Ca2IrAl3 [P6_3/mmc]; DFT (r2SCAN); (ρλ)_max (worst transport axis): 22.5 ×10⁻¹⁶ Ω m²